Simulation summary

Compound, Space group, System, Method, Remark, Result
potassium titanium selenide (KTiSe₂), R3m, -, MACE-MPA-0 (machine-learned potential), -, mean atomic volume 24.4 A^3/atom
niobium vanadium oxide (NbVO₅), Cm, "(010) facet, 3.7-Å-thick slab", LDA, doubtful: it includes the strain energy of another functional's geometry, specific surface energy 0.72 J m⁻²